W2SiGe (space group Pmmm) / HSE06 hybrid DFT / polycrystalline shear wave velocity: 2.437 km/s / θ_D from elastic constants: 331.5 K